Calculated properties

In experiments on unstrained ZnS (sphalerite, F-43m), the band gap is 3.6 eV. According to HSE06@PBE, 10H-ZnS (+1.6% equibiaxial strain in (10-10), other strain components zero) has a calculated minimum direct energy gap of 3.202 eV.